[GGA-PBEsol] Mn1 Rh2 V1 (P4/mmm, tetragonal) (remark: not the ground state): density of states N(E) averaged over approximately EF ± 0.4 eV = 1.212 states/eV per atom, spin polarisation near the Fermi level = 8.38 %, max. atomic spin moment ms = 3.104 μB
[DD-r2SCANH] Br2 Ge1 La2 (R-3m, rhombohedral), lattice parameters set to La2SnBr2 values: calculated Eg = 1.3 eV
[SCAN] Fe1 H6 Tl1 (R-3, rhombohedral) (remark: not the ground state; doubtful: it includes the strain energy of another functional's geometry): formation energy = 0.5 eV/atom
[r²SCAN] C6 Nb5 Ta1 (R32, rhombohedral), under biaxial strain of -0.5% in the (0001) plane: density of states N(E) averaged over approximately EF ± 0.4 eV = 0.405 states/eV per atom, E_strain = 1.169 meV per atom, average in-plane stress (tensile positive) = -2.760 GPa
[GGA-PBEsol] Ta2Ni2AlIn (P-4m2): Hill shear modulus = 85.67 GPa, Hill-averaged Young's modulus = 219.5 GPa, C11 = 281.4 GPa, C12 = 118.1 GPa, C13 = 102.7 GPa, C33 = 295.3 GPa
[GGA-PBEsol] Cu2 Hg1 S2 Se2 Si1 (Fmm2, orthorhombic): lowest optical phonon frequency at Γ (imaginary shown as negative) = 32.61 cm-1
[r²SCAN] BaIrF6 (barium hexafluoroiridate(IV)) (R-3m, rhombohedral), -1.5% [11-20] uniaxial strain: cell parameter along the c axis = 7.280 Å, mass density = 6.297 g/cc, average nearest-neighbor distance = 2.052 Å, d_min(Ir–first shell) = 1.945 Å, maximum first-shell bond length around iridium = 1.957 Å, mean lateral strain ε_lat = 0.560 %
[MS1] Mg1 N1 Sc2 (P6_3/mmc, hexagonal), under biaxial strain of -3% in the (0001) plane: density of states N(E) averaged over approximately EF ± 0.2 eV = 0.890 states/eV per atom
[CHGNet 0.3.0 (machine-learned potential)] Ba4Zr3S10 (I4/mmm), -1.5% uniaxial strain along [110]: E_strain = 0.885 meV per atom, applied uniaxial stress (σ > 0 for tension) = -0.653 GPa
[r2SCAN+D3(BJ)] Se10 Ti4 Zr1 (P-3m1, trigonal), lattice parameters set to ZrTi4S10 values: C33 = 118.2 GPa, C44 = 35.41 GPa, polycrystalline Poisson's ratio ν (Hill average) = 0.256
[GGA-PBEsol] V2MoO8 (Cmm2), +2% biaxial strain in the (010) plane: hole conductivity effective mass (directional harmonic mean) = 1.990 m0, E_strain = 5.288 meV per atom, average in-plane stress (tensile positive) = 3.442 GPa
[r²SCAN] C4 Hf3 N1 V2 (R3m, rhombohedral): formation energy = -1.0 eV/atom
[rVV10] CSe2 (carbon diselenide) (Pnma, orthorhombic), at 4 gigapascals: calculated lowest direct bandgap = 1.180 eV
[r²SCAN] B1 In3 P2 Sb2 (Cm, monoclinic): formation energy = 0.0 eV/atom
[HSE06+D3] C4H6N6O3 (C2/c, monoclinic), at 4 gigapascals: calculated Eg = 3.5 eV
[HSE] Nb5 Pb1 (Cmmm, orthorhombic): density of states N(E) averaged over approximately EF ± 0.2 eV = 0.624 states/eV per atom, Hill shear modulus = 59.57 GPa, Hill-averaged Young's modulus = 160.1 GPa, polycrystalline Poisson's ratio ν (Hill average) = 0.344, longitudinal acoustic velocity (polycrystalline average) = 5.012 km/s, isotropic aggregate VS = 2.444 km/s